DFT results

Crystal  Symmetry  Theory  Result
orthorhombic BaCaAuSi3  Fmmm  r²SCAN  interband imaginary permittivity ε″ at 3 eV 13; interband imaginary permittivity ε″ at 5 eV 7.3
ScZrPt2Sn2  R3m  r²SCAN  bulk elastic modulus 131 GPa
La2FeN3  C2/c  r²SCAN  ratio of bulk modulus to shear modulus 1.89; speed of longitudinal sound waves 5.60 km/s; shear sound velocity 3.12 km/s; average acoustic velocity 3.47 km/s; Debye temperature θD 418 K; minimum phonon thermal conductivity 1.1 W/(m K)
triclinic NH4Fe(HAsO4)2  P-1  r2SCAN+U  magnetization M 0.00 μB per atom
tetragonal Y5Cu2Te  I4/mcm  r²SCAN  ε1 at 633 nm -1.6; ε2 at 633 nm 14
cubic Ti3CuAl2N  Fd-3m  r²SCAN  density of states at the Fermi level 0.65 per eV per atom
trigonal Cs2KMnI6  P-3m1  r2SCAN+U+rVV10  electronic density of states N(EF) with SO coupling 0.25 per eV per atom
Co7Ir3  C2/m  r²SCAN  Drude plasma frequency 5.29 eV; vF,rms 4.01 ×10⁵ m/s; λ × ρ0 8.20 ×10⁻¹⁶ Ω m²; smallest intraband plasma frequency 4.84 eV; ħω_p (max) 5.71 eV; ρ × λ (best axis) 6.94 ×10⁻¹⁶ Ω m²
PrAuGe  P63mc  r²SCAN  L* value 76; a* (CIELAB colour) 3; b* 10; C*ab 11
hexagonal Y8RhIn3  P6_3mc  r²SCAN  Drude plasma frequency 0.33 eV; vF,rms 1.55 ×10⁵ m/s; λ × ρ0 792 ×10⁻¹⁶ Ω m²; smallest intraband plasma frequency 0.29 eV; ħω_p (max) 0.35 eV; ρ × λ (best axis) 754 ×10⁻¹⁶ Ω m²
Ba4FeRh2O9  P321  r2SCAN+U  300 K effective density of valence-band states NV 6.6e+20 per cm³; energy separation to the next valence band of the same spin 0.00 eV; ΔE to VB top of opposite spin 0.06 eV
orthorhombic Ta2Co3Ni3  Pmmm  r²SCAN  volume-specific absorption cross-section σ_abs/V of a small sphere in H₂O (400–700 nm) 7.1 μm²/μm³; volume-specific absorption cross-section σ_abs/V of a small sphere in H₂O (700–1350 nm) 2.2 μm²/μm³
KCu4Sb2  R-3m  r²SCAN  λ at the reflectance dip 610 nm; minimum reflectance of the dip 33 %
cubic NaBaYWO6  F-43m  r²SCAN  energy above the convex hull 44 meV per atom; atomization energy per atom 6.16 eV atom⁻¹; ρ 6.15 g cm⁻³; E_form (SOC) -2.929 eV atom⁻¹
tetragonal La2MnPt4Ga3  P-4m2  r²SCAN  abs(CQ) for Mn 9.72 MHz; highest nuclear quadrupole resonance frequency of manganese 2.92 MHz
ZrRh5In4  P4/mmm  r²SCAN  volume-specific absorption cross-section σ_abs/V of a small sphere in H₂O (400–700 nm) 16 μm²/μm³; volume-specific absorption cross-section σ_abs/V of a small sphere in H₂O (700–1350 nm) 6.6 μm²/μm³